Computed values

Crystal	Space group	System	Theory	Remark	Result	expt.
(0001)-oriented La3Co3Bi surface	P63/m, No. 176	10.6 Å thick film	SevenNet-l3i5 (machine-learned potential)	-	surface energy per unit area 0.68 J/m2	-
Ni2AuCuSn4	P-3m1	(10-10) surface, 7.0 Å film	AM05	doubtful: it includes the strain energy of another functional's geometry	surface energy per unit area 1.19 J/m2	-
Fe3GeTe2 (iron germanium telluride)	P63/mmc, No. 194	neutral missing Te atom, 36-atom supercell	r2SCAN+D3(BJ)	-	average nearest-neighbor outward relaxation at the defect site 0.081 angstrom; largest displacement magnitude among host-lattice atoms 0.181 angstrom	-
Ti6Bi2N	-	(0001) slab, slab thickness of about 14 Å, surface indexed in the ordered cell	BEEF-vdW	-	density of states within about 0.2 eV of the Fermi energy 1.255 states/eV per atom	-
Ti4SbN2S	P-6m2	(11-20) surface, 7.9 Å film	BLYP	doubtful: it includes the strain energy of another functional's geometry	surface energy per unit area 1.08 J/m2	-
RbCdIrCl6	P312, No. 149	neutral F in an interstitial position, 27-atom supercell	r2SCAN+D3(BJ)	-	total magnetization of the cell 1 Bohr magnetons; maximum local spin moment 0.245 Bohr magnetons	-
ZrCo3Si2	C2/m	neutral Si vacancy (7-fold site), 36-atom cell	GGA-PBEsol	-	density of states within about 0.4 eV of the Fermi energy 0.822 states/eV per atom; spin polarisation in the vicinity of the Fermi level -4.60 %; total magnetization of the cell 1.714 Bohr magnetons; maximum local spin moment 0.687 Bohr magnetons	-
(0 0 1)-oriented Zr2In surface	C2/m, No. 12	6.9 Å thick film	r2SCAN meta-GGA	-	work function 3.61 eV	-
wurtz-stannite Cu2MnSiS4	-	substitutional Sb on the S site (site 2 of 3), 1 in every 16 substituted	r2SCAN meta-GGA	-	total magnetization of the cell 19 Bohr magnetons; maximum local spin moment 4.336 Bohr magnetons	-
Ga2Al3As2Sb3	R3m	(11-20) surface, 6.3 Å film	HSE06 hybrid DFT	-	calculated minimum direct energy gap 0.744 eV	-
(11-20)-oriented RuCoCu2Al6 surface	P3m1, No. 156	8.2 Å thick film	MACE-MPA-0 (machine-learned potential)	-	surface energy per unit area 1.41 J/m2	-
HfS3 (hafnium trisulphide)	P21/m, No. 11	substitutional Sn on the S site (site 3 of 3), 1 in every 24 substituted	HSE06+D3(BJ)	-	calculated largest energy gap near the Fermi level 1.164 eV; calculated occupied-unoccupied gap 1.164 eV	undoped HfS3 (ZrSe3 type, P21/m): optical gap 2.8 eV (optical absorption)
Mg5Pd4Ni	P4/mmm, No. 123	substitutional Fe on the Pd site (next to 8 Mg, 1 Ni and 5 Pd), 1 in every 16 substituted	GGA-PBEsol	-	substitution energy 2.58 eV	-
WMoS2Te2	Pm, No. 6	-	TM	-	calculated minimum direct energy gap 1.039 eV	-
BaTlAs	P3m1, No. 156	-	GGA-PBEsol	without LO-TO splitting	maximum zone-center phonon frequency (no LO-TO splitting) 142 cm-1	-
Mg3GaAlN4	Cc, No. 9	neutral missing Mg atom (site 1 of 3), 36-atom supercell, referenced to the pure elements	GGA-PBEsol	doubtful: a label or description may not fit the structure that was computed	ΔEf 3.88 eV	-